Simulation summary

An O atom (bonded to 2 In, 1 Ga and 1 Zn; 3.67 Å from the defect) at interstitial H (charge -1; as a hydroxyl; nearest metals Zn at 2.2 Å, Zn at 2.3 Å, In at 2.5 Å, In at 2.6 Å and In at 2.7 Å) in melt-quenched amorphous InGaZnO4 (quench rate 270 K/ps) was studied in DFT (r2SCAN) (remark: such values missed their lab check; a learned potential made the glass; metals trap two of the electrons, and in HSE06 such forms are almost never as stable as charge +1; includes a lasting rearrangement of the glass), where its oxygen-17 quadrupolar coupling C_Q equals 2.36 MHz and its ηQ equals 0.23.